First-principles data

Compound & Case & Functional & Remark & ε$_{∞}$,⊥ & ε∞ (E ∥ c) \\
\hline
wurtzite GaN co-doped with Li (8.33% of cation sites) and Hf (16.7% of cation sites) & cell and ions relaxed to zero stress, single Ga$_{36}$Hf$_{8}$Li$_{4}$N$_{48}$ SQS cell & r2SCAN meta-GGA & the same calculation in r2SCAN+rVV10 missed its lab check & 5.63 & 5.82 \\